Calculated properties

compound, symmetry, system, method, remark, result
individual Sn atom on a free-standing 1H-MoS₂ membrane with a defect cut from its upper face by removing one Mo and three S atoms bonded to it, -, -, rev-vdW-DF2 on r2SCAN+rVV10 geometries, the same calculation in r2SCAN+rVV10 missed its lab check, "binding energy at the most stable site, relative to the free atom (positive = bound) 3.35 eV; saddle-point energy for passing through, measured from the free-atom limit -2.57 eV; energy at the global minimum site vs. adatom on the pristine sheet -2.14 eV; E_TS for penetration vs. adatom on the pristine sheet -1.36 eV"
one Sn atom on free-standing graphene with a trivacancy, -, -, r2SCAN+rVV10, this method missed its lab check, "binding energy at the most stable site, relative to the free atom (positive = bound) 4.62 eV; saddle-point energy for passing through, measured from the free-atom limit -3.86 eV; ΔE at the most stable site vs. bulk Sn -1.23 eV; energy of the penetration transition state referenced to bulk Sn -0.47 eV; energy at the global minimum site vs. adatom on the pristine sheet -4.15 eV; E_TS for penetration vs. adatom on the pristine sheet -3.40 eV"
W single atom on defective free-standing 1H-MoTe₂ monolayer with one missing Mo atom, -, -, r2SCAN+rVV10, this method missed its lab check, "binding energy at the most stable site, relative to the free atom (positive = bound) 11.58 eV; saddle-point energy for passing through, measured from the free-atom limit -3.97 eV; ΔE at the most stable site vs. bulk W -3.22 eV; energy of the penetration transition state referenced to bulk W 4.39 eV; energy at the global minimum site vs. adatom on the pristine sheet -9.93 eV; E_TS for penetration vs. adatom on the pristine sheet -2.33 eV"
single Sb atom on free-standing graphene with a 3-atom vacancy cluster (trivacancy), -, -, RPBE on r2SCAN+rVV10 geometries, the same calculation in r2SCAN+rVV10 missed its lab check, "binding energy at the most stable site, relative to the free atom (positive = bound) 4.12 eV; saddle-point energy for passing through, measured from the free-atom limit -1.77 eV; energy at the global minimum site vs. adatom on the pristine sheet -4.20 eV; E_TS for penetration vs. adatom on the pristine sheet -1.86 eV"
nickel monosilicide, Pnma, "pair of Pt atoms, each substituting for Ni,, MnP structure, 96-atom host supercell, relaxed distance 2.82 Å, ideal site distance 2.69 Å, 2 common host neighbors", PBEsol on rescaled r2SCAN geometries, not checked against measurements, binding energy (positive for attraction) -0.031 eV
one Cr atom on free-standing monolayer h-BN with a four-atom hole (one N and its three neighbours) whose 6 rim atoms are replaced by O, -, -, RPBE on r2SCAN+rVV10 geometries, the same calculation in r2SCAN+rVV10 missed its lab check, "binding energy at the most stable site, relative to the free atom (positive = bound) -0.12 eV; saddle-point energy for passing through, measured from the free-atom limit 0.92 eV; energy at the global minimum site vs. adatom on the pristine sheet -0.01 eV; E_TS for penetration vs. adatom on the pristine sheet 0.79 eV"
copper, Fm3̄m, "interstitial-substitutional C-F pair (F on the Cu site), separated by 3.57 Å, 1 host atom adjacent to both, 6 Cu around C, 108-site supercell", PBEsol on rescaled r2SCAN geometries, not checked against measurements, binding energy (positive for attraction) 0.027 eV
single W atom on free-standing pristine h-BN monolayer, -, -, RPBE on r2SCAN+rVV10 geometries, the same calculation in r2SCAN+rVV10 missed its lab check, "binding energy at the most stable site, relative to the free atom (positive = bound) -0.12 eV; saddle-point energy for passing through, measured from the free-atom limit 3.89 eV"